Crystal & Space group & Method & Result \\
\hline
Pd3Au2Al2 & C2/m, monoclinic & DFT (r2SCAN) & density of states at the Fermi level with spin-orbit coupling 0.31 per eV per atom \\
Cs2ZnHfS4 & Fddd, orthorhombic & r2SCAN+rVV10 & electron effective mass for density of states calculations 1.8 m_e; CB effective density of states at 300 K 6e+19 per cm³; CB1–CB2 separation 0.00 eV; hole effective mass m_h* 2.3 m_e; effective hole mass for density of states calculations 3.7 m_e; N_v at 300 K 1.8e+20 per cm³ \\